DFT results

Compound  Symmetry  Method  Remark  Result
Br3ClHgK2  Cm  PET-OMat-S+D3(BJ) (machine-learned potential)  -  isotropic shear modulus μ (Hill approximation) 7.82 GPa; Hill-averaged Young's modulus 20.57 GPa; Γ-point frequency of the computational cell's topmost phonon branch 235.6 cm^-1; Poisson's ratio (Hill) 0.315; longitudinal acoustic velocity (polycrystalline average) 2.670 km/s; speed of sound (shear waves, polycrystal) 1.389 km/s
As5GaIn6Sb2  R3m  PET-OMat-S (machine-learned potential)  -  isotropic shear modulus μ (Hill approximation) 21.59 GPa; Hill-averaged Young's modulus 55.79 GPa; C11 75.83 GPa; C12 30.46 GPa; C13 25.71 GPa; C33 86.83 GPa
MgBeCd4Se2Te4  C2  PET-OMAD-S+D3(BJ) (machine-learned potential)  -  isotropic shear modulus μ (Hill approximation) 15.02 GPa; Hill-averaged Young's modulus 40.94 GPa; Γ-point frequency of the computational cell's topmost phonon branch 454.1 cm^-1; alloy formation enthalpy from the Imm2 parent compounds BeCd2SeTe2 and MgCd2SeTe2 -12.21 meV atom⁻¹; Poisson's ratio (Hill) 0.362; longitudinal acoustic velocity (polycrystalline average) 3.527 km/s
ordered V2In0.5Al0.5C  P-6m2  MACE-MPA-0 (machine-learned potential)  -  isotropic shear modulus μ (Hill approximation) 94.25 GPa; Hill-averaged Young's modulus 240.1 GPa; C11 313.0 GPa; C12 118.3 GPa; C13 107.9 GPa; C33 298.1 GPa
PtGe3S4Se2Te2  P1  r2SCAN+D3(BJ)  -  isotropic shear modulus μ (Hill approximation) 23.81 GPa; Hill-averaged Young's modulus 59.20 GPa; Poisson's ratio (Hill) 0.243
InS2Sc  R3m  GGA-PBEsol  -  isotropic shear modulus μ (Hill approximation) 29.21 GPa; Hill-averaged Young's modulus 73.85 GPa; C11 92.10 GPa; C12 28.61 GPa; C13 28.38 GPa; C33 117.0 GPa
AcK2SbTe4  P2/m  GGA-PBEsol  -  isotropic shear modulus μ (Hill approximation) 14.48 GPa; Hill-averaged Young's modulus 36.75 GPa; Poisson's ratio (Hill) 0.269; longitudinal acoustic velocity (polycrystalline average) 2.974 km/s; speed of sound (shear waves, polycrystal) 1.673 km/s
Ga4PAs2Sb  R3m  PET-OMAD-S (machine-learned potential)  -  isotropic shear modulus μ (Hill approximation) 35.20 GPa; Hill-averaged Young's modulus 88.78 GPa; C11 113.0 GPa; C12 36.69 GPa; C13 32.47 GPa; C33 128.2 GPa
ordered Ga0.5Al0.5P0.5Sb0.5  Pmm2  GGA-PBEsol  -  isotropic shear modulus μ (Hill approximation) 37.14 GPa; Hill-averaged Young's modulus 93.83 GPa; Poisson's ratio (Hill) 0.263; Vickers hardness predicted by an empirical model 5.608 GPa; longitudinal acoustic velocity (polycrystalline average) 5.211 km/s
AgCuO10Se4  P-1  SevenNet-0+D3(BJ) (machine-learned potential)  -  isotropic shear modulus μ (Hill approximation) 7.83 GPa; Hill-averaged Young's modulus 20.25 GPa; Γ-point frequency of the computational cell's topmost phonon branch 740.4 cm^-1; alloy formation enthalpy from the C2/c parent compounds AgSe2O5 and CuSe2O5 0.540 meV atom⁻¹; Poisson's ratio (Hill) 0.293
AuGaS2  I-42m  SevenNet-l3i5 (machine-learned potential)  -  isotropic shear modulus μ (Hill approximation) 8.25 GPa; Hill-averaged Young's modulus 22.31 GPa; C11 47.12 GPa; C12 31.87 GPa; C13 11.69 GPa; C33 32.82 GPa
HfSe6TiZr  P312  BEEF-vdW  -  isotropic shear modulus μ (Hill approximation) 14.03 GPa; Hill-averaged Young's modulus 34.27 GPa; C11 96.98 GPa; C12 19.97 GPa; C13 2.93 GPa
PtTe2 (platinum ditelluride)  Pa-3  r²SCAN  -  isotropic shear modulus μ (Hill approximation) 28.89 GPa; Hill-averaged Young's modulus 79.02 GPa; C11 138.2 GPa; C12 80.17 GPa; C44 28.79 GPa; Poisson's ratio (Hill) 0.368
Ag3HfTi2  P4/mmm  PET-OMat-S (machine-learned potential)  -  isotropic shear modulus μ (Hill approximation) 35.56 GPa; Hill-averaged Young's modulus 95.73 GPa; C11 124.3 GPa; C12 83.54 GPa; C13 95.14 GPa; C33 147.1 GPa
Ga2MgZr  P4/mmm  PET-OMAD-S (machine-learned potential)  -  isotropic shear modulus μ (Hill approximation) 50.21 GPa; Hill-averaged Young's modulus 124.0 GPa; C11 125.8 GPa; C12 31.00 GPa; C13 62.99 GPa; C33 152.8 GPa
Cd2OSe  Cm  r²SCAN  -  isotropic shear modulus μ (Hill approximation) 11.99 GPa; Hill-averaged Young's modulus 33.74 GPa; Γ-point frequency of the computational cell's topmost phonon branch 426.1 cm^-1; Poisson's ratio (Hill) 0.407; longitudinal acoustic velocity (polycrystalline average) 3.467 km/s; speed of sound (shear waves, polycrystal) 1.375 km/s
IrPt2  P-3m1  PET-OMAD-S (machine-learned potential)  -  isotropic shear modulus μ (Hill approximation) 111.2 GPa; Hill-averaged Young's modulus 295.9 GPa; C11 448.3 GPa; C12 226.0 GPa; C13 200.6 GPa; C33 477.6 GPa
Li2BaSbP  I4mm  GGA-PBEsol  doubtful: the cell is unstable against strain in DFT  isotropic shear modulus μ (Hill approximation) 32.60 GPa; Hill-averaged Young's modulus 76.54 GPa; C11 90.55 GPa; C12 17.57 GPa; C13 20.08 GPa; C33 60.67 GPa
Au4Cu2Ni  I4/mmm  SevenNet-0 (machine-learned potential)  -  isotropic shear modulus μ (Hill approximation) 27.15 GPa; Hill-averaged Young's modulus 76.05 GPa; C11 179.9 GPa; C12 116.4 GPa; C13 116.6 GPa; C33 124.9 GPa
AlCo4Nb  F-43m  MACE-MPA-0 (machine-learned potential)  -  isotropic shear modulus μ (Hill approximation) 69.44 GPa; Hill-averaged Young's modulus 187.0 GPa; C11 279.6 GPa; C12 164.1 GPa; C44 78.53 GPa; Poisson's ratio (Hill) 0.346
chalcopyrite cadmium silicon diarsenide  -  r²SCAN  -  isotropic shear modulus μ (Hill approximation) 34.87 GPa; Hill-averaged Young's modulus 89.50 GPa; C11 105.5 GPa; C12 49.82 GPa; C13 55.26 GPa; C33 89.36 GPa
Li2O4PtRb2  C2/m  SevenNet-0 (machine-learned potential)  -  isotropic shear modulus μ (Hill approximation) 32.33 GPa; Hill-averaged Young's modulus 83.83 GPa; Poisson's ratio (Hill) 0.297; longitudinal acoustic velocity (polycrystalline average) 4.312 km/s; speed of sound (shear waves, polycrystal) 2.319 km/s; Debye temperature from elastic constants 322.8 K
BeHg4S5  I-4  GGA-PBEsol  -  isotropic shear modulus μ (Hill approximation) 21.58 GPa; Hill-averaged Young's modulus 58.40 GPa; C11 88.34 GPa; C12 50.67 GPa; C13 58.04 GPa
ZnAgCl3  P-31m  GGA-PBEsol  -  isotropic shear modulus μ (Hill approximation) 5.85 GPa; Hill-averaged Young's modulus 16.36 GPa; C11 69.54 GPa; C12 41.14 GPa; C13 10.81 GPa
Cu3TaTi2  Pmmm  MACE-MPA-0 (machine-learned potential)  -  isotropic shear modulus μ (Hill approximation) 43.24 GPa; Hill-averaged Young's modulus 116.8 GPa; Poisson's ratio (Hill) 0.351; longitudinal acoustic velocity (polycrystalline average) 4.609 km/s; speed of sound (shear waves, polycrystal) 2.210 km/s; Debye temperature from elastic constants 302.6 K
InLuS2  R3m  PET-OMAD-S (machine-learned potential)  -  isotropic shear modulus μ (Hill approximation) 23.74 GPa; Hill-averaged Young's modulus 61.20 GPa; C11 68.60 GPa; C12 28.77 GPa; C13 34.23 GPa; C33 119.0 GPa
AgBrCl3Na3  Pm-3m  GGA-PBEsol  -  isotropic shear modulus μ (Hill approximation) 13.81 GPa; Hill-averaged Young's modulus 36.07 GPa; C11 58.53 GPa; C12 17.22 GPa; C44 10.49 GPa; Γ-point frequency of the computational cell's topmost phonon branch 211.6 cm^-1
Al5CoCu  Cm  EAM (force field)  -  isotropic shear modulus μ (Hill approximation) 37.27 GPa; Hill-averaged Young's modulus 98.70 GPa; Poisson's ratio (Hill) 0.324; longitudinal acoustic velocity (polycrystalline average) 5.967 km/s; speed of sound (shear waves, polycrystal) 3.042 km/s; Debye temperature from elastic constants 410.0 K
Ba2Co2F2OSe2  I4/mmm  SevenNet-l3i5 (machine-learned potential)  -  isotropic shear modulus μ (Hill approximation) 24.83 GPa; Hill-averaged Young's modulus 66.65 GPa; C11 131.6 GPa; C12 65.69 GPa; C13 44.09 GPa; C33 85.63 GPa
CNbSnTi  P-3m1  PET-OMat-S (machine-learned potential)  -  isotropic shear modulus μ (Hill approximation) 89.01 GPa; Hill-averaged Young's modulus 220.8 GPa; C11 256.8 GPa; C12 88.28 GPa; C13 79.35 GPa; C33 268.1 GPa
InAl2NAs2  Cm  PET-OMat-S (machine-learned potential)  -  isotropic shear modulus μ (Hill approximation) 39.18 GPa; Hill-averaged Young's modulus 100.8 GPa; Poisson's ratio (Hill) 0.287; Vickers hardness predicted by an empirical model 5.916 GPa; longitudinal acoustic velocity (polycrystalline average) 5.317 km/s; speed of sound (shear waves, polycrystal) 2.906 km/s
Al5PdY3  P-62m  PET-MAD-S 1.6 (machine-learned potential)  -  isotropic shear modulus μ (Hill approximation) 53.44 GPa; Hill-averaged Young's modulus 129.6 GPa; C11 130.5 GPa; C12 36.56 GPa; C13 52.62 GPa; C33 133.5 GPa